interstitial H near the interface between nitrided SiO$_2$ and the polar faces of 4H-SiC, 3.5 Å into the amorphous SiO2 from interface 1, the Si face, (0001), of 4H-SiC against nitrided SiO2, bonded to 1 C at charge +1, bonded to 1 Si at charge -1; r2SCAN (remark: one site in one model; its depth differs with its charge; the same calculation in HSE06 missed its lab check); (+1/-1) charge transition level above the VBM of 4H-SiC: 2.43 eV